Calculated properties

| Crystal | Symmetry | System | Method | Remark | Result |
|---|---|---|---|---|---|
| ordered Ta0.5Nb0.5 | Pmm2 | - | WC | - | density of states within about 0.4 eV of the Fermi level 1.394 states/eV per atom |
| ordered HfSn0.5Si0.5O4 | Cmm2 | - | MACE-MPA-0 (machine-learned potential) | - | lowest optical phonon at the zone centre (negative if imaginary) 99.77 cm⁻¹ |
| Co2Rh5Pt intermetallic | I4/mmm | - | PBEsol | - | density 13.11 g/cm³; mean distance to the nearest neighbour 2.644 Å; lattice constant a 5.289 Å; lattice constant c 7.493 Å; mean distance from the Co site to its 12 nearest neighbours 2.646 Å |
| Si2BGe | C2/m | - | PBEsol | doubtful: a label or description may not fit the structure that was computed | formation energy 0.8 eV per atom |
| Y2ScMo9 intermetallic | R-3m | - | r2SCAN | - | volume 19 Å³ per atom |
| Ag3In2 intermetallic | P-3m1 | - | HSE06 | - | volume 21 Å³ per atom |
| Pd3Ga intermetallic | Pm-3m | - | PBEsol | - | volume 14 Å³ per atom |
| C4H6N4O3S2 | P-1 | - | r²SCAN+D4 | - | electron effective mass 2.99 electron masses |
| PbSn2ZnS4 | P2/m | - | PET-OMat-S (machine-learned potential) | - | lowest optical phonon at the zone centre (negative if imaginary) -120.8 cm⁻¹ |
| Ba6SSe3Te2 | C2/m | -2.4% (100) biaxial strain | PBEsol | - | volume 35 Å³ per atom |
| FeGa4Al intermetallic | I4/mcm | +3% [110] uniaxial strain | PBEsol | - | density of states within about 0.4 eV of the Fermi level 0.602 states/eV per atom; spin polarisation near the Fermi level -15.06 %; largest spin moment on one atom 0.459 μB; energy relative to the unstrained cell 4.709 meV/atom; uniaxial stress, positive in tension 3.335 GPa |
| PbAs2O6 | P-31m | - | HSE06 | - | electron effective mass 0.36 electron masses |
| TaCo intermetallic | Pm-3m | - | r2SCAN | not the ground state | volume 14 Å³ per atom |
| cubic Cu3N | - | [001], [110] shear strain component = +1.8% | r2SCAN | - | mean distance to the nearest neighbour 1.893 Å; shortest distance from N to its first shell of neighbours 1.893 Å; longest distance from N to its first shell of neighbours 1.893 Å |
| Sr4AuCu3 intermetallic | Pmm2 | - | r2SCAN | - | density of states within about 0.2 eV of the Fermi level 0.529 states/eV per atom |
| Zr4TaN4 (zirconium tantalum nitride) | I4/m | (001) biaxial strain, ε∥ = +3%, ε⊥ = 0 | vdW-DF-cx | - | density of states within about 0.2 eV of the Fermi level 0.380 states/eV per atom |
| Sr4In3AuN4 (strontium indium gold nitride) | I4mm | (001) biaxial strain, ε∥ = +1.5%, ε⊥ = 0 | r2SCAN | - | density of states within about 0.4 eV of the Fermi level 0.347 states/eV per atom; energy relative to the unstrained cell 3.583 meV/atom; mean in-plane stress, positive in tension 2.028 GPa |
| LiLuNiGe (lithium lutetium nickel germanide) | F-43m | - | MS1 | - | hole mass (harmonic mean over directions) 0.282 m_e |
| BaZnO2 | P3121 | - | r2SCAN | - | electron effective mass 0.39 electron masses |
| Cs2NaInClF5 | I4mm | - | PBEsol | - | computed band gap 4.3 eV |
| Pd2CuIn intermetallic | Fm-3m | - | SevenNet-l3i5 (machine-learned potential) | - | formation energy -0.4 eV per atom |
| YRu3AlSn intermetallic | P6_3/mmc | - | r2SCAN | - | formation energy -0.2 eV per atom |
| Mo2Au intermetallic | I4/mmm | - | r2SCAN | - | density of states within about 0.2 eV of the Fermi level 0.669 states/eV per atom; mean Fermi velocity 5.717 10⁵ m/s |
| Fe2LaO (iron lanthanum oxide) | Imma | - | SOGGA11 | - | density of states within about 0.2 eV of the Fermi level 0.586 states/eV per atom; spin polarisation near the Fermi level -32.02 %; largest spin moment on one atom 0.764 μB |